Computed values

PBEsol ΔSCF on HSE06 geometries gives a Si atom (bonded to 2 O at 1.74 to 1.96 Å, 2 C at 1.93 to 1.99 Å and 1 Si at 2.38 Å; 1.7 Å from the defect's centre; 0.5 Å into the 4H-SiC from the interface) at a C vacancy (charge 0; 0.8 Å into the 4H-SiC from the interface) in a stack of 4H-SiC(11-20) with an overlayer of SiO₂ (remark: atoms' shifts narrowly missed their lab check; one small model of the interface; atoms move off their sites; the frozen core made Si's shifts 12% too large in test molecules) a ΔE_B(Si 2p) relative to the same atom in the defect-free system of 0.41 eV, a Si 2p chemical shift due to initial-state effects, relative to the same atom in the defect-free system of 0.59 eV and a final-state contribution to the Si 2p core-level shift relative to the same atom without the defect of -0.18 eV.
r2SCAN-D4//ωB97X-D3(BJ) gives the protolytic elimination of HF from IrClF₅ + HCl to form IrCl₂F₄ in the gas phase (remark: the same calculation in ωB97M-V missed its lab check on activation energies; one step's saddle wasn't found in DFT; strong spin-orbit coupling is left out) a quartet-path TS enthalpy at 298 K, elementary step 2 of 2, from separated reactants of 127.2 kJ mol⁻¹.